Computed values

Compound; Symmetry; Functional; Remark; Phonon frequency ω of the strongest Raman-active mode with 120 < ω < 400 cm⁻¹ [cm⁻¹]
Rb2PaF7; C2/c; r2SCAN+rVV10; with a line 73% as strong at 328 cm⁻¹; 269